First-principles data

Formula; Space group; Case; Theory; Remark; Result
MgZn3Se4; P-43m; P on Zn's site, an ordered alloy; r2SCAN; -; "unpaired electron number in the q = +3 state 0.0; unpaired electron number in the q = +2 state 1; unpaired electron number in the q = +1 state 0.0; unpaired electron number in the q = 0 state 1; unpaired electron number in the q = -1 state 0.0; P site-projected magnetic moment inside the PAW augmentation sphere, defect charge +2 0.12 μ_B"
antimonselite (Sb₂Se₃); -; interstitial W (Wᵢ); r2SCAN+rVV10; "the spin is unsure; a lower state may be missing"; "unpaired electron number in the q = -3 state 1; W site-projected magnetic moment inside the PAW augmentation sphere, defect charge +5 0.84 μ_B; W site-projected magnetic moment inside the PAW augmentation sphere, defect charge +4 1.44 μ_B; W site-projected magnetic moment inside the PAW augmentation sphere, defect charge +3 2.07 μ_B; W site-projected magnetic moment inside the PAW augmentation sphere, defect charge -1 0.60 μ_B; W site-projected magnetic moment inside the PAW augmentation sphere, defect charge -3 0.56 μ_B"